First-principles data

Crystal & System & Method & Remark & Result \\
\hline
amorphous phase of In-Ga-Zn-O with 4:2:3 cation stoichiometry & In atom (bonded to 4 O; to 5 O without the defect; 3.24 Å from the defect) at an O vacancy holding two H (charge +2; as one H on metal and a hydroxyl; the missing O was bonded to 1 In, 1 Ga and 2 Zn; nearest metals Ga at 1.8 Å, Zn at 2.1 Å, In at 2.5 Å, Zn at 2.9 Å and Zn at 3.5 Å) & LAK on r²SCAN geometries & such values missed their lab check, which had only other elements; a learned potential made the glass & ¹¹⁵In nuclear quadrupole coupling constant (C_Q) 253 MHz \\
amorphous InGaZnO4 (cooled at 270 K/ps) & In atom (bonded to 5 O; 3.81 Å from the defect) at interstitial H (charge +1; as a hydroxyl; nearest metals Zn at 2.4 Å, Zn at 2.6 Å, In at 2.7 Å, Ga at 3.0 Å and In at 3.0 Å) & LAK on r²SCAN geometries & such values missed their lab check, which had only other elements; a learned potential made the glass; includes a lasting rearrangement of the glass & ¹¹⁵In nuclear quadrupole coupling constant (C_Q) 324 MHz \\
amorphous phase of In-Ga-Zn-O with 2:1:3 cation stoichiometry & In atom (with a share of the trapped electrons; neighbours O at 2.15, 2.31, 2.35 and 2.40 Å; nearest metal Zn at 2.76 Å; 4.5 Å from the defect) at interstitial H (charge -1; as a hydroxyl; nearest metals Zn at 2.4 Å, Zn at 2.6 Å, In at 2.7 Å, In at 2.7 Å and Zn at 2.8 Å) & r²SCAN & such values missed their lab check, which had only other elements; a learned potential made the glass; it may ionize in a larger cell; metals trap two of the electrons, and in HSE06 such forms are almost never as stable as charge +1; includes a lasting rearrangement of the glass & ¹¹⁵In nuclear quadrupole coupling constant (C_Q) -340 MHz; electric field gradient asymmetry parameter 0.25 \\
amorphous In-Ga-Zn oxide (In:Ga:Zn = 3:1:2) & In atom (bonded to 6 O; 3.87 Å from the defect) at interstitial H (charge -1; as H on metal; nearest metals Ga at 1.7 Å, In at 1.9 Å, Zn at 2.2 Å, Ga at 3.0 Å and In at 3.4 Å) & r²SCAN & such values missed their lab check, which had only other elements; a learned potential made the glass; the structure isn't a minimum in HSE06; usually not the lowest form at this charge & ¹¹⁵In nuclear quadrupole coupling constant (C_Q) 179 MHz; electric field gradient asymmetry parameter 0.15 \\